* Sr2ZnO2Cl2 [I4/mmm]: DFT-PBEsol bulk modulus 65 GPa